## C2H9N4O4P (Cc)
r2SCAN+D4 results
remark: doubtful
harmonic average of the effective mass of holes over crystal directions: 5.347 m0

## Pb7SSe4Te2 (R-3m), -0.8% uniaxial strain along [11-20]
r²SCAN results
remark: doubtful
harmonic average of the effective mass of holes over crystal directions: 0.141 m0

## C8H8ClNO6 (P-1), at 6 GPa
r2SCAN+D3(BJ) results
harmonic average of the effective mass of holes over crystal directions: 2.834 m0

## Ba2SiGeTe6 (P-1), P-1 order with 100% unlike pairs
r²SCAN results
remark: doubtful
harmonic average of the effective mass of holes over crystal directions: 0.473 m0